MgZnTe₂ (P3m1, no. 156), (11-20) slab, 8.9 Å thick layer | PBE0@PBE | theoretical energy band gap 3.63 eV
TiHfCN (R3m, no. 160), neutral hafnium vacancy defect, relative to the pure elements, supercell of 28 atoms | PET-OMAD-S (machine-learned potential) | formation energy E_f 5.84 eV